Crystal  Symmetry  System  Theory  Result
Ba2RhCuN  P4/mmm  -  r2SCAN+rVV10  N quadrupolar coupling magnitude 1.87 MHz; frequency of the uppermost N NQR line 1.40 MHz
C14H6N2O4  P-1  -  HSE06  theoretical min. direct gap 2.49 eV; theoretical electronic band gap E_g with SOC included 2.43 eV
Al4 Ga1 Pt3 Y2  P-4m2  -  r2SCAN  second-order elastic constant C11 136 GPa; second-order elastic constant C12 116 GPa; second-order elastic constant C13 114 GPa; second-order elastic constant C33 176 GPa; second-order elastic constant C44 36.3 GPa; second-order elastic constant C66 31.7 GPa
C2H3N3O5SZn2  Pnma  -  r2SCAN+rVV10 shifted to the HSE06 gap  direct optical absorption onset E_onset at 1 μm⁻¹ 6.98 eV; theoretical offset of the absorption onset above the band gap 0.48 eV; direct optical absorption onset E_onset at 10 μm⁻¹ 7.25 eV; direct-transition absorption coefficient α(589 nm) 0.00 per μm; theoretical maximum power conversion efficiency of a 0.5 μm thick solar cell from direct absorption 0.0 %
Br6 Fe1 Hf1  C2/c  -  r2SCAN+U+rVV10  mean Bader charge on iron atoms 1.25 e; mean Bader charge on hafnium atoms 2.32 e; mean Bader charge on bromine atoms -0.60 e
ε-NiIn  P6/mmm  -  r2SCAN  absorption cross section per unit volume of a small sphere in water from 400 to 700 nm 21 μm²/μm³; absorption cross section per unit volume of a small sphere in water from 700 to 1350 nm 4.5 μm²/μm³
Sr3RhAg2  Pnma  -  r2SCAN  ħω_p 2.15 eV; r.m.s. Fermi speed 2.85 ×10⁵ m/s; ρλ 33.6 ×10⁻¹⁶ Ω m²; ω_p,min 1.85 eV; maximum plasma frequency 2.49 eV; ρ × λ (best axis) 27.1 ×10⁻¹⁶ Ω m²
Ba2 In1 Ir2 Sn3  Cm  Ir-193 Moessbauer spectrometry  r2SCAN  average Mössbauer isomer shift (IS) referenced to iridium metal -0.09 mm/s
SrNi2In5  Immm  -  r2SCAN  Ni quadrupolar coupling magnitude 2.29 MHz; frequency of the uppermost Ni NQR line 1.25 MHz
Cl2 Co1  I-43m  -  r2SCAN+U+rVV10  mean Co spin magnetic moment including the spin polarization it induces 3 Bohr magnetons
Li2AgPaCl8  P-1  -  r2SCAN+rVV10  principal EFG component V_zz at the Pa site 10.2 ×10²¹ V/m²; EFG asymmetry parameter η at the Pa site 0.70
Ce3 K3 Li1 S8  R-3m  -  r2SCAN with spin–orbit coupling  spin splitting of the valence band 0.00 meV; valence-band spin-splitting coefficient α 0.00 eV Å; spin-splitting energy ΔE (CB) 0.00 meV; spin-splitting parameter α of the conduction band 0.00 eV Å